| Formula | Case | Functional | Remark | Result |
|---|---|---|---|---|
| Si–O bond-breaking reaction with two HF in aqueous etching of SiO2, modeled by the Si(OSiH3)3-OH cluster | 1 M pre-complexed etchant, +3 explicit H2O, associative route | ωB97M-V/SMD//B3LYP-D4 | this method missed its lab check | reactant-complex free energy at 25 °C, referenced to the free reactants 30.8 kJ/mol; Gibbs free energy change at 25 °C from the separated reactants to transition state 1 (Si-F bond-forming step) 65.2 kJ/mol; G_rel of the 1st intermediate (adduct, T = 25 °C, referenced to separated reactants) 52.6 kJ/mol; Gibbs free energy of TS2 (2 H transfers) relative to the separated reactants at 25 °C 52.7 kJ/mol; ΔG of the second intermediate vs. separated reactants (adduct, 25 °C) 30.2 kJ/mol; G_rel of the 3rd TS (Si-O bond-breaking step, T = 25 °C, zero at isolated reactants) 38.9 kJ/mol |
| Si–N bond cleavage by H2O, aided by H2PO4⁻(aq), in the Si(NHSiH3)2(OH)-NHSiH3 cluster model of silicon nitride | with 3 extra explicit water molecules and 1 M etchant, via an associative route | ωB97M-V/C-PCM//B3LYP-D4 | this method missed its lab check | reactant-complex free energy at 25 °C, referenced to the free reactants 19.8 kJ/mol; Gibbs free energy change at 25 °C from the separated reactants to transition state 1 (Si-O bond-forming step) 82.1 kJ/mol; G_rel of the 1st intermediate (adduct, T = 25 °C, referenced to separated reactants) 69.8 kJ/mol; G(TS2) − G(separated reactants) for H transfer at 25 °C 66.4 kJ/mol; ΔG of the second intermediate vs. separated reactants (adduct, 25 °C) 41.7 kJ/mol; Gibbs free energy of the product complex relative to the separated reactants at 25 °C -19.2 kJ/mol |
| aqueous cleavage of the Si-O bond of Si(OH)3-OC2H5 (a cluster model of deposited SiO2) by acid hydrolysis with H3O⁺ | with 3 extra explicit water molecules and 1 M etchant, via an associative route | PBE0-D3(BJ)/SMD//B3LYP-D4 | this method missed its lab check; probably too high, as the hydronium must stay beside the bond | reactant-complex free energy at 25 °C, referenced to the free reactants 22.9 kJ/mol; Gibbs free energy of the first transition state (Si-O bond formation and H transfer) relative to the separated reactants at 25 °C 69.2 kJ/mol; Gibbs free energy of the intermediate (adduct) relative to the separated reactants at 25 °C 61.9 kJ/mol; ΔG(TS2, Si–O cleavage + H transfer) vs. separated reactants at 25 °C 66.9 kJ/mol; Gibbs free energy of the product complex relative to the separated reactants at 25 °C 19.6 kJ/mol |
| Si–Si bond oxidation in Si(SiH3)2(OH)-SiH3 (Si cluster model) by aqueous HO2⁻ | with 6 extra water molecules treated explicitly, 1 mol L⁻¹ etchant, oxidation via a multistep mechanism | LC-ωPBE-D3(BJ)/SMD//B3LYP-D4 | this method missed its lab check | reactant-complex free energy at 25 °C, referenced to the free reactants -8.6 kJ/mol; Gibbs free energy change at 25 °C from the separated reactants to transition state 1 (Si-O bond-forming step) 33.3 kJ/mol; Gibbs free energy of the intermediate (adduct) relative to the separated reactants at 25 °C 17.7 kJ/mol; G(TS2) − G(separated reactants) for Si–O bond making, Si–Si and O–O bond breaking and H transfer at 25 °C 36.9 kJ/mol; Gibbs free energy of the product complex relative to the separated reactants at 25 °C -515.0 kJ/mol |
| Si–N bond cleavage in Si(OSiH3)2(NH2)-NHSiH3 (silicon oxynitride cluster model) by H2O in aqueous solution | +3 explicit H2O, pure H2O, associative | ωB97M-V/C-PCM//B3LYP-D4 | this method missed its lab check | reactant-complex free energy at 25 °C, referenced to the free reactants 20.6 kJ/mol; free energy of TS1 with respect to the isolated reactants at 25 °C (Si–O formation with 3 H transfers) 93.7 kJ/mol; G_rel of the 1st intermediate (adduct, T = 25 °C, referenced to separated reactants) -0.8 kJ/mol; Gibbs free energy of TS2 (2 H transfers) relative to the separated reactants at 25 °C 55.1 kJ/mol; ΔG of the second intermediate vs. separated reactants (adduct, 25 °C) 33.3 kJ/mol; Gibbs free energy of the product complex relative to the separated reactants at 25 °C -30.7 kJ/mol |
| wet-etch reaction in which aqueous F⁻ breaks the Si-Si bond of silicon modeled as a SiF3-SiH3 cluster | with 3 extra explicit water molecules and 1 M etchant, via an associative route | r²SCAN-D4/SMD//B3LYP-D4 | this method missed its lab check | reactant-complex free energy at 25 °C, referenced to the free reactants 38.5 kJ/mol; G_rel of the 1st intermediate (adduct, T = 25 °C, referenced to separated reactants) -23.0 kJ/mol; G(TS2) − ΣG(isolated reactants) for the Si–O bond-forming step at 25 °C -4.7 kJ/mol; ΔG of the second intermediate vs. separated reactants (adduct, 25 °C) -13.1 kJ/mol; Gibbs energy of the third transition state relative to the separated reactants (Si-Si breaks and 2 H transfers, 25 °C) 43.9 kJ/mol; Gibbs free energy of the product complex relative to the separated reactants at 25 °C -136.8 kJ/mol |
| aqueous reaction of H3PO4 with Zr(OH)3-NH2 (a model cluster for the oxidised surface of zirconium nitride) that breaks the Zr–N bond | 3 additional explicit H₂O, etchant at 1 mol L⁻¹, path starting with binding of the new group at the metal center | r²SCAN-D4/SMD//B3LYP-D4 | this method missed its lab check; includes the metal's uptake of water; the metal may hold too few waters | reactant-complex free energy at 25 °C, referenced to the free reactants -118.7 kJ/mol; Gibbs free energy change at 25 °C from the separated reactants to transition state 1 (Zr-O bond-forming step) -86.9 kJ/mol; ΔG for forming the first intermediate, with the bond unbroken and a new non-water ligand on the metal, from the separate reactants at 25 °C -155.1 kJ/mol; G(TS2) − ΣG(isolated reactants) for the Zr–O bond-forming step at 25 °C -115.4 kJ/mol; G_rel of intermediate 2 after coordination of a new non-water ligand to the metal and before bond cleavage (25 °C, reference: separated reactants) -156.9 kJ/mol; G(TS3, Zr-N breaking + H transfer) − G(separated reactants) at 25 °C -113.5 kJ/mol |
| Si–N bond rupture upon H2SO4 attack on the silicon nitride model compound Si(NH2)2F-NHSiH3 in aqueous media | 1 M pre-complexed etchant, +3 explicit H2O, associative route | r²SCAN-D4/SMD//B3LYP-D4 | this method missed its lab check | reactant-complex free energy at 25 °C, referenced to the free reactants -15.8 kJ/mol; Gibbs free energy change at 25 °C from the separated reactants to transition state 1 (Si-O bond-forming step) -4.1 kJ/mol; G_rel of the 1st intermediate (adduct, T = 25 °C, referenced to separated reactants) -33.8 kJ/mol; ΔG of the second intermediate vs. separated reactants (adduct, 25 °C) -49.9 kJ/mol; relative free energy ΔG of the adduct INT3 at 25 °C with the separated reactants as reference -88.0 kJ/mol; Gibbs energy change from the isolated reactants to the fourth transition state (silicon–oxygen bond formation) at 25 °C -57.8 kJ/mol |